Computed values

- ordered PtS1.5Se0.5 [P2/m, monoclinic], two-dimensional crystal, 1 monolayer: HSE06+D3 calculated band gap 2.5 eV
- c-Zr3N4 [I-43d]: HSE calculated band gap 1.6 eV; vs lab value: band gap = 1.6 eV (cubic Th3P4 type, direct; spectroscopy combined with theory, soft X-ray spectroscopy)
- Ti3Nb2C4 (titanium niobium carbide) [C2/m, monoclinic]: HISS calculated band gap 0.0 eV
- TaPt [Pmma]: GGA-PBEsol calculated band gap 0.0 eV; vs lab value: TaPt (phase not stated): band gap = 0 eV (a metal, no gap)
- Ba2SiGeN4 [I-4, tetragonal]: r²SCAN50 calculated band gap 6.3 eV
- ScSiSe3 [R-3, rhombohedral], two-dimensional crystal, 4-layer: rMS-RPBEl calculated band gap 1.5 eV
- intermetallic Au4Al [P213, cubic], (001) facet, slab thickness = 13.8 Å: HSE calculated band gap 0.0 eV; vs lab value: bulk Au4Al (P213): band gap = 0 eV (a metal, no gap)
- YPd2Si (yttrium palladium silicide) [P63/mmc, hexagonal]: HSE calculated band gap 0.0 eV
- CaPtH4 (calcium platinum hydride), (001) slab, thickness ≈ 10 Å, indices referred to the ordered cell: r²SCAN calculated band gap 1.9 eV
- ScCuB (scandium copper boride) [Cmcm, orthorhombic]: LDA calculated band gap 0.0 eV
- B3P2As [P3m1, trigonal], (11-20) facet, slab thickness = 9.8 Å: WC calculated band gap 0.4 eV
- CaPdAlSi2 (calcium palladium aluminum silicide) [I-4m2, tetragonal]: HSE calculated band gap 0.0 eV